Simulation summary

| crystal | case | functional | d_Ti-N (new bond, final state) [Å] |
|---|---|---|---|
| TiN(111), with a full layer of NH in the places of the next N | reaction N-H* + TiBr4 → N-TiBr3* + HBr (first ligand exchange), 0.93 nm² cell | r²SCAN+rVV10 | 2.11 |